Computed values

According to LDA, Cs2SrSn2Se3S (space group Cm) (remark: doubtful: it includes the strain energy of another functional's geometry) has an energy of mixing from Cs2SrSn2Se4 and Cs2SrSn2S4 in the C2/m structure of 3.430 meV/atom.
According to LC-ωPBE, GaAlBAs3 (space group P3m1) (+1.5% biaxial strain in the (0001) plane) has a calculated band gap of 5.62 eV.
At the BEEF-vdW level, CuCa₂O₃ (space group No. 71) shows a density of states within about 0.2 eV of the Fermi level of 0.130 states/eV per atom.
According to HSE06, ZnRu₂Y₂ (space group No. 71) (+1.2% shear strain between [010] and [100]) has a density of states within about 0.2 eV of the Fermi level of 0.454 states/eV per atom, an energy relative to the unstrained cell of 0.390 meV/atom and a shear stress of 0.524 GPa.
According to r2SCAN+SOC, Mo₂ZrTi₂ (space group No. 166) has a volume of 17.4 Å³ per atom.
According to PET-MAD-S 1.6 (machine-learned potential), Ag2CdSnTe3Se (space group Cm) has a bulk modulus of 42 GPa.
At the HSE12s+SOC level, NiIrRu₂ (space group No. 25) shows a density of states within about 0.2 eV of the Fermi level of 0.832 states/eV per atom and a mean Fermi velocity of 4.174 10⁵ m/s.
According to TM, ZnPtHfMg (space group No. 216) (+1.5% biaxial strain in the (001) plane) has a density of states within about 0.2 eV of the Fermi level of 0.441 states/eV per atom, a mean Fermi velocity of 4.198 10⁵ m/s, an energy relative to the unstrained cell of 2.728 meV/atom and a mean in-plane stress, positive in tension of 1.948 GPa.